First-principles data

An O atom (bonded to 1 In, 1 Ga and 1 Zn; 3.25 Å from the defect) at an O vacancy (charge +2; the missing O was bonded to 1 Ga and 3 Zn; nearest metals Ga at 2.3 Å, Zn at 2.6 Å, Zn at 3.1 Å, Zn at 3.5 Å and Ga at 3.6 Å) in InGaZnO4 (amorphous, low density, 5.53 g/cm³) was studied in r2SCAN (remark: such values missed their lab check; a learned potential made the glass), where its quadrupole coupling C_Q of ¹⁷O equals 4.99 MHz and its field-gradient asymmetry η equals 0.63.